Calculated properties

When intermetallic HfTiCu [I4mm] is calculated with DFT-r2SCAN, the Hf 5d orbital occupancy per atom is 3.2, the occupied Hf 5d band center relative to the Fermi level is -1.83 eV, the Ti 3d orbital occupancy per atom is 2.9, the occupied Ti 3d band center relative to the Fermi level is -1.52 eV, the Cu 3d orbital occupancy per atom is 9.6 and the occupied Cu 3d band center relative to the Fermi level is -3.58 eV.

When intermetallic La2CoSn2 [C2/m] is calculated with DFT-r2SCAN, the average volume per atom is 27.5 Å^3/atom.

When C5H9FN2O3 [P212121] is calculated with r²SCAN+rVV10, the minimum hydrogen–nitrogen bond distance d_min is 1.02 Å, the minimum carbon–hydrogen bond distance d_min is 1.09 Å, the minimum carbon–oxygen bond distance d_min is 1.25 Å and the minimum carbon–fluorine bond distance d_min is 1.41 Å.

We ran r²SCAN+rVV10 on thallium titanium telluride (TlTi2Te4) [C2/m] and found that its average volume per atom is 31.1 Å^3/atom.

When AuPO4 [C2/c] is calculated with r²SCAN shifted to the HSE06 gap, the static refractive index n(0) is 1.93, the clamped-ion dielectric permittivity ε(∞) is 3.72, the index of refraction at 589 nm is 2.00, the long-wavelength birefringence is 0.241, the 589 nm birefringence is 0.268 and the Abbe number is 18.

We ran DFT-r2SCAN on ZrNi15Zn4 [P4/mmm] and found that its average QTAIM charge of Zr is 1.56 e, its average QTAIM charge of Ni is -0.19 e and its average QTAIM charge of Zn is 0.31 e.

We ran DFT-r2SCAN on IrPSe [Pca21] and found that its electron effective mass me* along the c direction is 0.54 m_e, its electron mass parallel to the a-axis is 0.63 m_e and its effective mass of electrons along the crystallographic b axis is 0.84 m_e.

We ran DFT-r2SCAN on intermetallic Ni13Ga9 [C2/m] and found that its spectral width of the hyperbolic regime is 0.00 eV and its average imaginary part of the interband relative permittivity (800–2500 nm) is 51.

We ran r²SCAN+rVV10 shifted to the HSE06 gap on C20H20Br2CuN4O4 [P-1] and found that its principal refractive index at 589 nm (29° from a) is 1.61, its n(589 nm) at 40° from c is 1.83 and its refractive index at 589 nm in a direction 47° from the b axis is 1.91.

When GaBr2 (gallium(II) bromide) [Pnna] is calculated with DFT-HSE06, the theoretical smallest direct gap is 3.72 eV and the theoretical band-gap energy (incl. SOC) is 3.70 eV.

When C8H16CuIN2 [C2221] is calculated with r²SCAN+rVV10, the distance to the convex hull is 111 meV per atom, the energy of cohesion is 4.23 eV/atom, the volumetric mass density is 2.01 g/cm3 and the DFT+SOC formation energy is -0.150 eV/atom.

When BaTeS2O8 [C2/m] is calculated with DFT-r2SCAN, the distance to the convex hull is 90 meV per atom, the energy of cohesion is 4.45 eV/atom, the volumetric mass density is 4.29 g/cm3 and the DFT+SOC formation energy is -1.710 eV/atom.